Calculated properties

At the r2SCAN+rVV10 level, MnCo$_{5}$Al$_{4}$ (#123) shows an electronic DOS in a window of about ±0.4 eV centered on the Fermi energy of 0.400 states/eV per atom, a spin polarisation near the Fermi level of 28.79 % and a highest spin magnetic moment among all atomic sites of 3.189 μB.

According to HSE, a neutral Ge vacancy (next to 2 Ge, 5 Pt and 1 W) in WPt2Ge3 (Pmc21) (24-atom cell) has an electronic DOS in a window of about ±0.4 eV centered on the Fermi energy of 0.254 states/eV per atom.

According to GGA-PBEsol, the neutral Sr vacancy (site 1 of 3) in ordered Sr$_{0.75}$Ca$_{0.25}$FeO$_{3}$ (#38) (40-atom cell) has an electronic DOS in a window of about ±0.4 eV centered on the Fermi energy of 0.295 states/eV per atom, a spin polarisation near the Fermi level of -20.86 % and a highest spin magnetic moment among all atomic sites of 2.531 μB.

At the HSE level, a substitutional Cu impurity at the Mn site in Y$_{2}$MnGa$_{3}$ (#194) (25% Cu) shows an electronic DOS in a window of about ±0.4 eV centered on the Fermi energy of 0.452 states/eV per atom, a spin polarisation near the Fermi level of 12.22 %, a total magnetization of the cell of 11.9 μB and a highest spin magnetic moment among all atomic sites of 4.286 μB.

According to vdW-DF3-opt2, Ge2Se3 (R-3m) has an electronic DOS in a window of about ±0.4 eV centered on the Fermi energy of 0.455 states/eV per atom.

According to r²SCAN, neutral interstitial Ar in ScIrBi (#216) (24-atom cell) has an electronic DOS in a window of about ±0.4 eV centered on the Fermi energy of 0.699 states/eV per atom.

According to GGA-PBEsol, HfSb$_{2}$ (hafnium diantimonide) (#129) has an electronic DOS in a window of about ±0.4 eV centered on the Fermi energy of 0.346 states/eV per atom.

According to GGA-PBEsol, Sb substituting for Si (next to 2 Ag and 1 Si) in Y3Ag2Si4 (C2/m) (1 in 12) has an electronic DOS in a window of about ±0.4 eV centered on the Fermi energy of 0.368 states/eV per atom.

At the HSE level, a substitutional N impurity at the C site (site 1 of 2) in ordered Ge$_{0.5}$Si$_{5.5}$C (#160) (1 in 6) shows an electronic DOS in a window of about ±0.4 eV centered on the Fermi energy of 0.083 states/eV per atom.

According to GGA-PBEsol, Fe substituting for Cu (next to 12 Cu) in CoCu4Al2 (R-3m) (6.25% Fe) has an electronic DOS in a window of about ±0.4 eV centered on the Fermi energy of 0.590 states/eV per atom, a spin polarisation near the Fermi level of -25.69 %, a total magnetization of the cell of 5.179 μB and a highest spin magnetic moment among all atomic sites of 2.725 μB.

At the HSE level, YPdBC (#129) shows an electronic DOS in a window of about ±0.4 eV centered on the Fermi energy of 0.163 states/eV per atom.

At the r²SCAN level, Au$_{8}$Ga$_{2}$Sb (#2) shows an electronic DOS in a window of about ±0.4 eV centered on the Fermi energy of 0.286 states/eV per atom.

According to GGA-PBEsol, a neutral C interstitial in MnIr4Ga3 (I4/mmm) (32-atom cell) has an electronic DOS in a window of about ±0.4 eV centered on the Fermi energy of 0.384 states/eV per atom, a spin polarisation near the Fermi level of 40.04 %, a total magnetization of the cell of 15.72 μB and a highest spin magnetic moment among all atomic sites of 3.388 μB.

According to GGA-PBEsol, a substitutional Si impurity at the Sn site in ScZr$_{3}$Sn$_{2}$ (#115) (1 in 8) has an electronic DOS in a window of about ±0.4 eV centered on the Fermi energy of 0.875 states/eV per atom.

At the SCAN level, Y$_{5}$Ge$_{3}$ (#193) shows an electronic DOS in a window of about ±0.4 eV centered on the Fermi energy of 0.541 states/eV per atom.

At the rVV10 level, Sn substituting for Si in Ti4SiN3 (P63/mmc) (25% Sn) shows an electronic DOS in a window of about ±0.4 eV centered on the Fermi energy of 0.486 states/eV per atom.

According to optB86b-vdW, a substitutional Mn impurity at the Cr site (site 2 of 3) in Cr$_{3}$WMo$_{2}$C$_{6}$ (#156) (8.33% Mn) has an electronic DOS in a window of about ±0.4 eV centered on the Fermi energy of 0.296 states/eV per atom.

According to rev-vdW-DF2, a neutral Nb antisite on the Te site in Nb$_{3}$Te$_{2}$ (#139) (25-atom cell) has an electronic DOS in a window of about ±0.4 eV centered on the Fermi energy of 0.673 states/eV per atom.

At the r²SCAN level, a substitutional In impurity at the Co site in B2 cobalt monosilicide (6.25% In) shows an electronic DOS in a window of about ±0.4 eV centered on the Fermi energy of 0.523 states/eV per atom, a spin polarisation near the Fermi level of -52.34 % and a highest spin magnetic moment among all atomic sites of 0.879 μB.

At the r²SCAN level, Au2InGa2 (P63/mmc) shows an electronic DOS in a window of about ±0.4 eV centered on the Fermi energy of 0.310 states/eV per atom.

According to HSE, a neutral Sn vacancy (site 1 of 3) in Sn3Si7 (Imm2) (30-atom cell) has an electronic DOS in a window of about ±0.4 eV centered on the Fermi energy of 0.060 states/eV per atom.

At the HSE level, a neutral La vacancy (next to 2 P, 1 Sn and 3 Te) in La4SnPTe2 (P2/m) (32-atom cell) shows an electronic DOS in a window of about ±0.4 eV centered on the Fermi energy of 0.184 states/eV per atom.

At the HSE level, the neutral Ag vacancy (site 4 of 4) in Ag$_{4}$Al$_{3}$ (#1) (28-atom cell) shows an electronic DOS in a window of about ±0.4 eV centered on the Fermi energy of 0.268 states/eV per atom.

According to HISS, a substitutional Cd impurity at the Al site (next to 6 Al, 3 Co, 2 Rh and 3 Ru) in RuRhCoAl$_{3}$ (#156) (1 in 18) has an electronic DOS in a window of about ±0.4 eV centered on the Fermi energy of 0.181 states/eV per atom.

According to HSE03, BaSr$_{8}$Ca$_{4}$ (#87) has an electronic DOS in a window of about ±0.4 eV centered on the Fermi energy of 1.108 states/eV per atom.

According to GGA-PBEsol, a neutral Ga-on-Y antisite in SrYZn2Ga2 (P-3m1) (24-atom cell) has an electronic DOS in a window of about ±0.4 eV centered on the Fermi energy of 0.447 states/eV per atom.

At the mBEEF level, Ni$_{3}$CuAl$_{6}$ (#156) shows an electronic DOS in a window of about ±0.4 eV centered on the Fermi energy of 0.223 states/eV per atom.

According to HSE, a neutral Cr antisite on the Nb site in CrNbCN (#123) (32-atom cell) has an electronic DOS in a window of about ±0.4 eV centered on the Fermi energy of 0.270 states/eV per atom, a spin polarisation near the Fermi level of -3.10 %, a total magnetization of the cell of 2.086 μB and a highest spin magnetic moment among all atomic sites of 2.684 μB.

At the r²SCAN level, a substitutional Zr impurity at the Hf site in HfTiGe (#129) (1 in 8) shows an electronic DOS in a window of about ±0.4 eV centered on the Fermi energy of 0.729 states/eV per atom.

At the optB86b-vdW level, a substitutional Ge impurity at the Au site in auricupride (AuCu$_{3}$) (1 in 8) shows an electronic DOS in a window of about ±0.4 eV centered on the Fermi energy of 0.297 states/eV per atom.

According to r2SCAN+rVV10, a neutral Nb antisite on the Fe site in Nb$_{5}$Fe$_{4}$Si$_{4}$ (#87) (26-atom cell) has an electronic DOS in a window of about ±0.4 eV centered on the Fermi energy of 0.599 states/eV per atom.

According to r²SCAN, a neutral Ni antisite on the Si site (next to 8 Co and 2 Ni) in Co$_{3}$NiSi$_{2}$ (#31) (24-atom cell) has an electronic DOS in a window of about ±0.4 eV centered on the Fermi energy of 0.605 states/eV per atom, a spin polarisation near the Fermi level of -40.05 %, a total magnetization of the cell of 13.7 μB and a highest spin magnetic moment among all atomic sites of 1.401 μB.